Relaxed structures from a DFT study of the aqueous cleavage of the B-O bond of [BF3-OH]⁻ by HF with H3O⁺; 3 further explicit waters, its parts already together

They can include metastable forms and fragments. Learned potentials proposed many of the starting structures.

The products' complex (1 B, 4 F, 11 H and 5 O atoms, singlet), relaxed in B3LYP-D4 in a continuum of water:
21
pbc="F F F"
F -0.811 -1.775 1.837
B -0.239 -0.627 2.436
F -0.899 0.523 1.936
F -0.385 -0.694 3.822
O 0.724 1.435 -1.461
F 1.133 -0.557 2.1
O -1.507 0.327 -2.073
O 0.222 2.74 0.703
O -0.649 -2.03 -0.952
O 1.791 -0.743 -0.654
H 0.556 1.999 -0.623
H 1.233 0.592 -1.143
H -0.189 1.072 -1.763
H -1.31 -0.583 -1.739
H -1.67 0.228 -3.024
H -0.126 2.026 1.274
H 1.017 3.066 1.153
H -0.846 -2.916 -1.292
H -0.838 -2.063 0.007
H 1.761 -0.682 0.32
H 1.032 -1.337 -0.866

The reactants' complex (1 B, 4 F, 11 H and 5 O atoms, singlet), relaxed in B3LYP-D4 in a continuum of water:
21
pbc="F F F"
F -2.396 -1.888 1.151
B -1.657 -0.777 1.553
F -1.871 -0.473 2.898
F -2.016 0.343 0.757
O -0.21 -1.091 1.372
F 1.386 2.58 0.256
O 0.52 -0.071 -2.828
O 0.567 -2.005 -0.87
O 1.481 0.654 2.149
O -0.441 1.749 -1.044
H 0.076 -1.446 0.445
H 0.595 2.223 -0.323
H -0.042 -0.243 -3.601
H 1.395 0.143 -3.192
H 0.533 -1.349 -1.609
H 0.457 -0.372 1.688
H 0.029 -2.757 -1.163
H 1.227 1.033 3.006
H 1.486 1.41 1.518
H -1.015 1.231 -0.444
H -0.106 1.107 -1.721
